DFT results

crystal & space group & system & method & remark & result \\
\hline
diamond-cubic Ge & Fd-3m & interstitial Zn & r2SCAN with HSE06 band edges & a charge may not be stable; a lower state may be missing; this method missed its lab check & most positive stable charge 2 e \\
bare molybdenum(110) & - & tetrakis(dimethylamido)molybdenum adsorbed on a full inhibitor layer of aniline (bound by aniline → C6H6N* + ½ H2; 2.6 per nm²), less one molecule per cell,, simulation cell cross-section 1.54 nm² & transition-state theory on r2SCAN+rVV10 & not checked against measurements; its electronic state is in doubt; with estimated vibrations & activation energy of non-dissociative desorption at 250 °C (Arrhenius) 0.90 eV; log10 of the attempt frequency for molecular desorption in s⁻¹ at 250 °C 18.6; log10 of the molecular desorption rate constant in s⁻¹ at 150 °C 7.9; log10 of the molecular desorption rate constant in s⁻¹ at 250 °C 10.0; log10 of the molecular desorption rate constant in s⁻¹ at 350 °C 11.4 \\
Si-doped ZnO (P63mc, 2.78% of Zn sites substituted, 1.2×10²¹ cm⁻³) & - & periodic dopants in the neutral charge state, lattice vectors of the r2SCAN-relaxed undoped host, spin-orbit effects omitted & HSE06 on r2SCAN geometries & not checked against measurements & εF − εc for rigid undoped-host bands at matched electron concentration 1.663 eV; electronic density of states at EF from the undoped band structure, rigidly filled with the same number of conduction electrons 2.9e+21 per eV per cm³ \\
gas-phase dipolar dissociation e⁻ + CaF → Ca⁺ + F⁻ + e⁻ & - & - & ωB97M-V//ωB97X-D3(BJ) & not checked against measurements & 0 K thermochemical limit for the reaction 8.16 eV \\
hexagonal TaN & P-6m2 & O bound to the Ta vacancy, oxygen with 2 Ta and 4 N in its coordination shell & RPBE on rescaled r2SCAN geometries & not checked against measurements & Eb of interstitial O to the vacancy (no ZPE, Eb > 0 for attraction) 1.16 eV; energy released when the vacancy captures an interstitial O atom (positive if exothermic, with r²SCAN zero-point correction) 1.18 eV \\
α-quartz SiO2 & P3221 & C on Si's site next to C on Si's site, charge +1, C1 symmetry, local vibrational mode: the 3rd highest of 5 & HSE06 at r2SCAN's lattice & its lab check passed, but had no case like this & ν_harm 1545 cm⁻¹ \\
β-Si3N4 & P63/m & N vacancy defect, 3-fold Si-coordinated N site, mean distance 1.74 Å, total magnetic moment 1 μB for q = 0 and 0 μB for q = -1, metastable configuration for q = 0 & HISS + one-dimensional multiphonon theory with HSE06 coupling & from an extrapolated curve; other routes probably dominate; such values missed their lab check badly, and real capture can be far faster & direct multiphonon electron capture cross-section at room temperature, charge state 0 5.2e-24 cm² \\
N in place of one Ti atom 2.2 Å below the TiN(100) surface & - & N relaxes off the site & RPBE on rescaled rev-vdW-DF2 geometries & the same calculation in rev-vdW-DF2 missed its lab check on pure metals; reference state: run without spin, though it may be magnetic & E_seg (vs. equivalent site 4.2 Å deep, negative when this site is preferred) -2.50 eV \\
the gas-phase dissociative ionization e⁻ + RuCl(NH2) → RuCl⁺ + NH2 + 2 e⁻ & - & - & PBE0-D3(BJ)//ωB97X-D3(BJ) & not checked against measurements & 0 K thermochemical limit for the reaction 11.21 eV \\
oxygen vacancy near the a-HfO2/a-InGaZnO4 interface & - & site with 1 Ga, 2 In and 1 Zn neighbors in amorphous InGaZnO4, 2.4 Å away from interface 1 & r2SCAN & one site in one model; one charge is only metastable; the glass itself may hold the carrier; includes a wider rearrangement of the stack; the same calculation in HSE06 missed its lab check & thermodynamic transition level ε(+1/0) relative to the valence band maximum of amorphous InGaZnO4 1.53 eV \\
gas-phase dissociative electron attachment e⁻ + BH2(iPr) → BH(iPr) + H⁻ & - & - & r2SCAN-D4//ωB97X-D3(BJ) & not checked against measurements & 0 K thermochemical limit for the reaction 3.56 eV \\
dissociation of adsorbed SiI into adsorbed I and Si on the Si-terminated IrSi(011) surface (lattice parameters b < a < c) & - & - & harmonic transition-state theory on RPBE//rev-vdW-DF2 & an adsorbate has partly split & log10 of the rate constant of the forward reaction in s⁻¹ at 200 °C 12.1; log10 of the rate constant of the forward reaction in s⁻¹ at 300 °C 12.2; log10 of the rate constant of the forward reaction in s⁻¹ at 400 °C 12.2 \\